alpha-trisilicon tetranitride [P31c], Pd_Si (site 1 of 2), 1 out of 12
functional: vdW-DF
remark: doubtful: it includes the strain energy of another functional's geometry
substitution energy: 7.6 eV

CsCu2Cl2I [P21/m]
functional: DFT (PBEsol)
volume: 28 Å³ per atom

ScMnFe2C [P4/mmm]
functional: PET-OMat-S (machine-learned potential)
volume: 11 Å³ per atom

WAs2 (tungsten diarsenide) [C2/m], Co_W, 1 out of 12
functional: r2SCAN meta-GGA
lattice constant a: 9.059 Å
lattice constant b: 3.377 Å
lattice constant c: 7.660 Å
mean distance from the doped site to its 11 nearest neighbours: 2.826 Å
change in volume per atom: -0.265 %

Ca2HgBr6 [C2/m], 2D slab, 2L
functional: HSE06+D3(BJ)
electron affinity: 4.6 eV

Bi2O3 [Pbcn], (010) surface, 7.8 Å film
functional: HISS
calculated band gap: 4.1 eV
expt.: bulk Bi2O3 (α): band gap = 2.85 eV (indirect)

ZrTiTe3 [P21/m], (010) surface, t_film = 5.7 Å
functional: r2SCAN meta-GGA
surface energy: 0.6 J/m²

Nb2V3Al [R-3m], neutral Al_Nb, 24 atoms/cell
functional: r2SCAN meta-GGA
density of states within about 0.4 eV of the Fermi level: 0.971 states/eV per atom

Pb5SnTe6 [C2/m], (010) surface, t_film = 20.4 Å
functional: HSE06 hybrid DFT
electron affinity: 3.9 eV

Hf6C5O [C2/m]
functional: SevenNet-0 (machine-learned potential)
bulk modulus: 239 GPa

PdNi3 [R-3m], (10-10) surface, t_film = 4.4 Å
functional: HSE06 hybrid DFT
calculated band gap: 0.0 eV

Hf2PdCu2 [P4/mbm], (100) surface, t_film = 13.6 Å
functional: DFT (PBEsol)
density of states within about 0.2 eV of the Fermi level: 0.847 states/eV per atom

YSc3Al4N8 [Cm]
functional: r²SCAN+D3(BJ)-ATM
calculated widest gap near the Fermi level: 1.329 eV
calculated gap between filled and empty levels: 1.329 eV

Zr2Sn3Se10 [C2/m], sheet, 1 layer
functional: r²SCAN+D3(BJ)
formation energy: -0.8 eV per atom

PtSSe [R-3m], 2D slab, layer number N = 1
functional: MS1
calculated band gap: 1.8 eV

GeSiN2O [Cc], (010) surface, t_film = 8.5 Å
functional: r2SCAN meta-GGA
surface energy: 2.0 J/m²

Y4PtZn2Al [R-3m]
functional: r²SCAN+SOC
remark: doubtful: it includes the strain energy of another functional's geometry
formation energy: -0.7 eV per atom

BaAu2SnSeS3 [P1]
functional: PET-OMat-S (machine-learned potential)
shear modulus (Hill average): 8.12 GPa
Young's modulus (Hill average): 21.88 GPa
highest zone-centre vibration of the computed cell: 316.7 cm⁻¹
energy of mixing from BaAu2SnS4 and BaAu2SnSe4 in the I222 structure: 2.917 meV/atom
Poisson's ratio (Hill average): 0.348
longitudinal speed of sound in a polycrystal: 2.405 km/s

NiSO4 [Cmcm]
functional: PBEsol+U
remark: not the ground state
largest spin moment on one atom: 1.809 μB
expt.: ordered moment = 2.1 μB (orthorhombic, for Ni, 4.2 K)

Y10In3Te3 [P-62m], neutral Te_Y (next to 3 In, 2 Te and 10 Y), 32 atoms/cell
functional: r2SCAN meta-GGA
density of states within about 0.4 eV of the Fermi level: 0.770 states/eV per atom

SrMgGe [Pnma], (100) surface, t_film = 11.6 Å
functional: HISS
remark: doubtful
work function: 4.4 eV

VSe2H [R3m], sheet, 5 layers
functional: r²SCAN+D3(BJ)
remark: doubtful
ionization potential: 5.5 eV

Pb4SnSe4Te [Cm], (010) surface, 6.5 Å film
functional: DFT (PBEsol)
surface energy: 0.5 J/m²

Ti2WRh [P4/mmm], (110) surface, t_film = 6.6 Å
functional: DFT (PBEsol)
density of states within about 0.2 eV of the Fermi level: 1.262 states/eV per atom

ordered InP0.375As0.625 [R3m], neutral V_P (site 2 of 3), 48 atoms/cell
functional: HSE06 hybrid DFT
remark: doubtful: the moment doesn't fit the electron count, so bands are partly filled on this k-mesh
calculated gap between filled and empty levels: 0.000 eV
net spin moment of the cell: 0.501 μB
largest spin moment on one atom: 0.081 μB

Ba2Rh [P-3m1], (11-20) surface, 8.8 Å film
functional: r²SCAN+SOC
remark: doubtful
density of states within about 0.2 eV of the Fermi level: 0.880 states/eV per atom

V2Mo2C3 [C2/m]
functional: r2SCAN meta-GGA
density of states within about 0.2 eV of the Fermi level: 0.496 states/eV per atom

Li2CaZrAs4 [P4mm]
functional: rev-vdW-DF2
remark: doubtful: it includes the strain energy of another functional's geometry
formation energy: -0.8 eV per atom

ordered Zr0.2Ti0.8S2 [P-3m1], neutral S_Ti (site 2 of 2), pure-element reservoirs, 45-atom supercell
functional: BEEF-vdW
remark: doubtful: it includes the strain energy of another functional's geometry
formation energy: 5.4 eV

ZrSe2Cl2 [C2/m]
functional: HSE06+D3
volume: 26 Å³ per atom

Nb2Mo3 [P4/mmm], (110) surface, t_film = 6.7 Å
functional: HSE06 hybrid DFT
remark: doubtful: it includes the strain energy of another functional's geometry
surface energy: 3.1 J/m²

ordered Ga0.2Al0.8P0.4As0.6 [Cm], Ge_Al (site 3 of 4), 1 out of 12
functional: r²SCAN+D3(BJ)-ATM
substitution energy: 2.3 eV